Simulation summary

YSc2InN4 (I-4m2), neutral Y-on-Sc antisite (site 2 of 2), under +2.25% of biaxial strain in the (001) plane, 32-atom cell | PBEsol | mean outward shift of the defect site's first shell of neighbours 0.061 Å | largest shift of a host atom 0.081 Å
Ba2O4Sn(001) surface (I4/mmm), t_film = 13.4 Å | PBE | surface energy 0.46 J/m2
NbS2 (R-3m), two-dimensional (2D) nanosheet, thickness of 4 layers | PBE+D3(BJ) | cleavage energy 0.54 J/m2
CuSb3Zr2 (P-4m2) | SCAN | density of states within about 0.4 eV of the Fermi level 0.532 states/eV per atom
diamond-cubic Ge (Fd-3m) | PET-OMAD-S (machine-learned potential) | shear modulus (Hill average) 39.38 GPa | Young's modulus (Hill average) 98.09 GPa | elastic constant C11 102.0 GPa | elastic constant C12 45.33 GPa | elastic constant C44 49.06 GPa | Poisson's ratio (Hill average) 0.245; vs expt.: shear modulus 56.4 GPa (isotropic-solid value), Young's modulus 128 GPa, C11 128.5 GPa (300 K), C12 48.3 GPa (diamond, 300 K), C44 67.1 GPa (diamond structure), Poisson's ratio 0.278 (close to -s12/s11, cube-axis value)
ordered Ge0.5Si0.5O2(001) surface (P-421m), t_film = 5.6 Å | LDA (remark: doubtful: it includes the strain energy of another functional's geometry) | surface energy 1.93 J/m2
Sb2SnTe4 (R-3m), two-dimensional (2D) nanosheet, 1-layer | rev-vdW-DF2 | ionization energy 5.08 eV
ordered Mg0.2Zn0.8O (Cm) | PBE | lattice constant a 10.84 Å | lattice constant b 3.276 Å | lattice constant c 8.000 Å
FeMoSi2(001) surface (P21), t_film = 9.4 Å | PBEsol | density of states within about 0.2 eV of the Fermi level 0.932 states/eV per atom | spin polarisation near the Fermi level -11.84 % | largest spin moment on one atom 1.380 μB
ClCs6IO2 (P-6m2) | LDA | theoretical band gap 1.22 eV
LaSe, (001) thin film, approximately 9 Å thick, with Gd on the outermost La sites | PW91 | net moment 2.27 μB/atom
ordered AlP0.6As0.4 (R3m), neutral antisite Al on the As sublattice (site 2 of 2), relative to the pure elements, supercell of 30 atoms | PBEsol | defect formation energy 3.70 eV
FeRu(001) surface (Fd-3m), t_film = 3.7 Å | optB88-vdW (remark: not the ground state) | surface energy 2.83 J/m2
HP3-S2Si(110) surface, t_film = 11.7 Å | LDA | electron affinity 4.52 eV
ordered Zr0.5Ti0.5O2(100) surface (Pmn21), t_film = 5.8 Å | r2SCAN | electron affinity 3.27 eV
SSeTi (P3m1), two-dimensional (2D) nanosheet, thickness of 4 layers | PBE+D3(BJ) | cleavage energy 0.56 J/m2
AuCuSn2 (P-3m1) | MACE-MPA-0 (machine-learned potential) | energy of formation -0.12 eV/atom
Bi3K5Sr2 (I4/mmm) | PBEsol | shear modulus (Hill average) 9.42 GPa | Young's modulus (Hill average) 23.45 GPa | elastic constant C11 28.92 GPa | elastic constant C12 10.89 GPa | elastic constant C13 9.22 GPa | elastic constant C33 22.73 GPa
Si4TaW(100) surface (Cmmm), t_film = 6.9 Å | vdW-DF-C09 | work function 4.22 eV
Ge2Sc2Te5 (P-3m1) | HSE06 | theoretical widest gap near the Fermi level 1.026 eV | theoretical gap between filled and empty levels 1.026 eV
ordered In0.5Ga1.5O3 (R3) | LDA | volume 10.1 Å³/atom
AsGaIn3N3(11-20) surface (P3m1), t_film = 3.6 Å | revPBE+D3(BJ) | ionization energy 5.29 eV
MoN2Nb (P-6m2) | PBEsol | lattice constant a 2.898 Å | lattice constant c 11.31 Å | density 8.757 g/cm³ | mean distance to the nearest neighbour 2.186 Å | shortest distance between two atoms 2.171 Å
BiCuO3 (R-3c) | MACE-MPA-0 (machine-learned potential) | elastic constant C44 43.49 GPa | highest zone-centre vibration of the computed cell 479.4 cm⁻¹ | Poisson's ratio (Hill average) 0.313 | longitudinal speed of sound in a polycrystal 4.072 km/s | transverse speed of sound in a polycrystal 2.126 km/s | elastic Debye temperature 291.6 K